First-principles data

Task: estimate the LDA result for Pt2SSe2Te [#4].
Answer: calculated largest gap near EF 0.793 eV and calculated energy separation between the highest filled and lowest empty states 0.793 eV